Simulation summary

- Pd, (001) in-plane biaxial strain of +2%: MS2 density of states within about 0.2 eV of the Fermi energy 1.874 states/eV per atom, ⟨v_F⟩ 3.202 10⁵ m/s
- Cd₂AsBr in R3m, fixed Cd₂AsI cell: LDA (remark: without LO-TO splitting) highest-frequency Γ mode without LO–TO splitting 213 cm⁻¹
- CdGeSb₂Te₅ in P3m1: WC (remark: doubtful: it includes the strain energy of another functional's geometry) ΔH_f -0.1 eV per atom
- Al₂GaIn₃N₆ in P3m1, +1.5% biaxial strain in (101̄0), no Poisson relaxation: GGA-PBEsol total energy per atom referenced to zero strain 6.521 meV per atom, mean in-plane stress σ_∥ (positive = tensile) 5.364 GPa